At the MS-PBEl level, ω-niobium shows a DOS near E_F (about ±0.4 eV) of 0.994 states/eV per atom.
At the DFT (LDA) level, RbLaO2 (R-3m) shows a hole effective mass (harmonic mean over directions) of 1.137 m_0.
According to DFT-r2SCAN, Ca2Pb3O8 (C2/m, monoclinic) (at 5 GPa) (remark: without LO-TO splitting) has a highest optical phonon frequency at Γ of 581 cm-1.
At the DFT-r2SCAN level, Ba2SrCl6 (P-62m, hexagonal) (+3% [1-100]/[0001] shear strain) (remark: without LO-TO splitting) shows a highest optical phonon frequency at Γ of 229 cm-1.
According to DFT-HSE06, Mg4NiTl (I422, tetragonal) has a DOS near E_F (about ±0.2 eV) of 0.316 states/eV per atom.
At the DFT-HSE06 level, GaSn3C3N (Pm, monoclinic) shows a theoretical bandgap of 1.38 eV.
According to SevenNet-0 (machine-learned potential), TaCu3Al2 (P4/mmm, tetragonal) (remark: doubtful: it relaxed to a cell whose proportions differ from the given one's by over 8%) has a second-order elastic constant C11 of 135.1 GPa, a second-order elastic constant C12 of 138.2 GPa, a second-order elastic constant C13 of 115.8 GPa, a second-order elastic constant C33 of 117.7 GPa and a second-order elastic constant C44 of 36.92 GPa.
According to DFT-r2SCAN, MgLuNO (P4/mmm) has a theoretical lowest direct bandgap of 1.324 eV.
According to DFT-HSE06, NaHBrI (Pm, monoclinic) has a theoretical lowest direct bandgap of 4.554 eV.
At the DFT-HSE06 level, ZnCuTeF (P4/nmm, tetragonal) shows an average volume per atom of 16.5 Å^3/atom.
According to PET-OMAD-S (machine-learned potential), ScPt2Ga (P4/mmm) has a polycrystalline shear modulus in the Voigt-Reuss-Hill approximation of 43.80 GPa, a VRH Young's modulus of 120.2 GPa, a second-order elastic constant C11 of 190.2 GPa, a second-order elastic constant C12 of 150.3 GPa, a second-order elastic constant C13 of 111.0 GPa and a second-order elastic constant C33 of 297.2 GPa.
According to rVV10, ZrMn2S6 (P-3m1, trigonal) has a theoretical bandgap of 0.00 eV.
According to DFT-HSE06, cadmium selenide (R3m, rhombohedral) (keeping the CdS lattice) has a theoretical lowest direct bandgap of 1.866 eV. In experiments on unstrained CdSe (wurtzite, P63mc), the band gap is 1.73 eV.
According to DFT (LDA), SrInCuS3 (Cmcm, orthorhombic) has a formation enthalpy of -1.11 eV per atom.
At the r2SCAN0 level, Mg2Cd4S3Se3 (P3m1, trigonal) (biaxial ε_∥ = +1%, (0001) plane) shows a theoretical lowest direct bandgap of 3.006 eV.
According to SevenNet-l3i5 (machine-learned potential), CaYAgS3 (C2/m, monoclinic) has an average volume per atom of 22.3 Å^3/atom.
According to optB88-vdW, TaVNi6 (Cmmm, orthorhombic) (+3% [100] uniaxial strain, lateral dimensions fixed) has a DOS near E_F (about ±0.2 eV) of 0.582 states/eV per atom.
According to DFT-r2SCAN, NaCd2GaS4 (I-42m) has a static dielectric constant of 8.2.
At the PET-MAD-S 1.6 (machine-learned potential) level, Ag2GaTlO4 (P-3m1) shows an average volume per atom of 13.9 Å^3/atom.
According to HISS, YAgP (P-6m2, hexagonal) has a lowest q = 0 optical phonon frequency ν_opt (minus sign if imaginary) of 72.47 cm-1.
At the LAK level, TiMnCoSn (F-43m, cubic) shows a formation enthalpy of 0.08 eV per atom.
At the DFT-r2SCAN level, BaSrScSbO6 (F-43m, cubic) shows an average high-frequency dielectric constant of 4.036, a directionally averaged long-wavelength refractive index of 2.009 and an extraordinary minus ordinary refractive index of 0.000.
According to PET-OMat-S (machine-learned potential), MoW5 (C2/m) has a lowest q = 0 optical phonon frequency ν_opt (minus sign if imaginary) of 123.2 cm-1.
At the HISS level, WMo2 (P-1, triclinic) (+3% equibiaxial strain in (010), other strain components zero) shows a theoretical bandgap of 0.00 eV.